* bilayer of GaSe-type GaInS2 (S-Ga-In-S from the bottom) on ZrS2 in AbC BccB stacking, site letters run upward, cations lowercase and anions uppercase, layers constrained to equal in-plane lattice constants: HSE06-D3(BJ) on r2SCAN+rVV10 geometries (remark: not checked against measurements; sensitive to the layer spacing, which this method didn't relax) energy relative to AbC AbbA stacking 19.79 meV per unit cell
* a bilayer of GaSe-type GaInSe2 (Se-Ga-In-Se from the bottom) on SnSe2 in AbC CaaC stacking, sites lettered from the bottom, anions in capitals, strained to a common lattice: HSE06-D3(BJ) on r2SCAN+rVV10 geometries (remark: not checked against measurements; sensitive to the layer spacing, which this method didn't relax) energy relative to AbC AbbA stacking 132.57 meV per unit cell